With LDA, we obtain for Ge<sub>2</sub>InGaBi<sub>2</sub>Se<sub>2</sub> (space group P3m1) (1:1 superlattice) a m<sub>h</sub>* (harmonic average over directions) of 0.256 m_0.
With PBEsol+D3(BJ), we obtain for B<sub>4</sub>SbAsP<sub>2</sub> (space group Pm) (1:1 superlattice) (remark: doubtful: it includes the strain energy of another functional's geometry) an enthalpy of formation of -0.06 eV/atom.
Calculations on Li<sub>2</sub>SiTe<sub>3</sub> (space group Imm2) with PET-OMAD-S+D3(BJ) (machine-learned potential) yield an average volume per atom of 27.0 Å3/atom.
With EV93, we obtain for PdAuIn3 (space group P2/m) (1 + 1 superlattice) a density of states within about 0.4 eV of the Fermi energy of 0.300 states/eV per atom.
With PBEsol+DMFT, we obtain for Rb<sub>2</sub>MnBr<sub>2</sub>Cl<sub>2</sub> (space group I4/mmm) (1:1 superlattice) (remark: not the ground state) a calculated E<sub>g</sub> of 4.45 eV.
With r2SCAN, we obtain for LaYTa2O8 (space group P2) (1 + 1 superlattice) an effective mass of electrons of 1.71 m_0.
Calculations on HfTaTe<sub>2</sub>Se<sub>2</sub> (space group Cm) with HSE06 yield a calculated E<sub>g</sub> of 0.00 eV.
Calculations on CoRhPt<sub>4</sub> (space group Cmme) (2:2 superlattice) with PET-OMat-S (machine-learned potential) yield a K<sub>0</sub> of 213 GPa.
Calculations on UCuP2 (space group P4/nmm) with PET-OMat-S (machine-learned potential) yield a G<sub>VRH</sub> of 63.26 GPa, an E<sub>Hill</sub> of 159.9 GPa, an elastic stiffness constant C<sub>11</sub> of 198.2 GPa, an elastic stiffness constant C<sub>12</sub> of 55.26 GPa, an elastic stiffness constant C<sub>13</sub> of 86.54 GPa and an elastic stiffness constant C<sub>33</sub> of 163.6 GPa.
With SCAN+rVV10, we obtain for Ni2ZnHgGa2 (space group Pmmm) (1 + 1 superlattice) an average volume per atom of 15.6 Å3/atom.
With vdW-DF2, we obtain for Sn2Zn2TeSSe2 (space group P3m1) (1 + 1 superlattice) a calculated E<sub>g</sub> of 0.00 eV.
With optPBE-vdW, we obtain for BaHOCl (space group P6<sub>3</sub>mc) an enthalpy of formation of -2.30 eV/atom. Experimentally, BaCl2Ba(OH)2 (phase not stated) has a formation enthalpy of -1824.4 kJ/mol (298 K).